Computed values

DFT (r2SCAN) predicts that Bi substituting for Si in ThSi2-type YSi2 [I41/amd] (1 in 20) has a density of states within about 0.4 eV of the Fermi level of 0.385 states/eV per atom.
r2SCAN+SOC gives Sb<sub>P</sub> (8-fold site) in Rh<sub>4</sub>ScLa<sub>2</sub>P<sub>3</sub> [P-4m2, no. 115] (1/12 substitution) a density of states within about 0.4 eV of the Fermi level of 0.572 states/eV per atom.
DFT (PBEsol) gives Pd<sub>2</sub>Sc<sub>2</sub>Ca [P4/mbm, no. 127] a density of states within about 0.4 eV of the Fermi level of 0.846 states/eV per atom.
DFT (PBEsol) gives Pd<sub>Cu</sub> in CuYbSb [P6<sub>3</sub>/mmc, no. 194] (1/8 substitution) (remark: doubtful: the average over energy may be far from the value at the Fermi level itself, and can even change the other way) a density of states within about 0.4 eV of the Fermi level of 4.729 states/eV per atom.